Na$_{7}$O$_{3}$(OH) (R3m) by r²SCAN -> magnetization M 0.00 μ_B/atom
CsScO2 (P4/nmm) by r²SCAN -> magnetization M 0.00 μ_B/atom
Ba$_{24}$InSb$_{7}$(BO$_{3}$)$_{8}$ (P-3m1) by r²SCAN -> magnetization M 0.00 μ_B/atom
HgCdZn(SH)S$_{2}$Cl (P2$_{1}$/m) by HSE06+D3 -> magnetization M 0.00 μ_B/atom
TlBi2In3S9 (P21/m) by r²SCAN -> magnetization M 0.00 μ_B/atom
Na$_{3}$TlLa$_{4}$Se$_{8}$ (R-3m) by r²SCAN -> magnetization M 0.00 μ_B/atom
Hf$_{2}$V$_{3}$Re (P6$_{3}$/mmc) by r²SCAN -> magnetization M 0.00 μ_B/atom
SnNbO$_{4}$ (Cm) by r²SCAN -> magnetization M 0.00 μ_B/atom
Y$_{3}$TaPd$_{12}$ (P4/mmm) by r²SCAN -> magnetization M 0.00 μ_B/atom
FePd8 (I4/mmm) by r²SCAN -> magnetization M 0.70 μ_B/atom
SrLaAlO$_{4}$ (SLAO) (P4$_{2}$/nmc) by r²SCAN -> magnetization M 0.00 μ_B/atom
L12 Ni3Sn (Pm-3m) by r²SCAN -> magnetization M 0.00 μ_B/atom
Mo3OS3 (R-3) by r²SCAN -> magnetization M 0.00 μ_B/atom
NaPbLaIr6B7N7Te12 (P3) by r2SCAN+rVV10 -> magnetization M 0.00 μ_B/atom
Ag4TiSn3Te8 (R-3m) by r²SCAN (remark: the magnetic order is undecided) -> magnetization M 0.05 μ_B/atom
Cd$_{2}$O(CO$_{3}$) (Pnma) by HSE -> magnetization M 0.00 μ_B/atom
In$_{2}$Sn$_{7}$Te$_{10}$ (P4/mmm) by r2SCAN+rVV10 -> magnetization M 0.00 μ_B/atom
AlF$_{3}$ (aluminium fluoride) (P6/mmm) by r²SCAN -> magnetization M 0.00 μ_B/atom
monoclinic CuB2O4 (P2_1/c) by r²SCAN -> magnetization M 0.00 μ_B/atom
CuCo$_{11}$O$_{11}$F (C2/m) by r2SCAN+U -> magnetization M 0.00 μ_B/atom
K$_{2}$Li$_{4}$O$_{3}$ (I4/mmm) by optB86b-vdW -> magnetization M 0.00 μ_B/atom
CsGdO$_{2}$ (P6$_{3}$/mmc) by r²SCAN -> magnetization M 0.00 μ_B/atom
Ta$_{4}$Mo$_{9}$Sb$_{4}$ (C2/m) by r²SCAN -> magnetization M 0.00 μ_B/atom
YBi$_{2}$O$_{4}$Cl (P4/mmm) by HSE -> magnetization M 0.00 μ_B/atom